DFT results

Na3Li3Al2F12 (Ia-3d) was studied in r2SCAN, of the electrons alone, at long wavelengths, where its n equals 1.357 and its double refraction equals 0.000. Measurements on it find a refractive index of 1.3395 (at 589 nm).
Within r2SCAN meta-GGA, BaLuPd2P2 (P63/mmc, #194) is found to have a hyperbolic window width ΔE of 0.53 eV, a CIE 1976 a,b chroma of 5, a lightness L* of 71, an a* of -4, a CIE b* of 3 and a lowest plasma energy Ep over electric-field directions of 0.62 eV.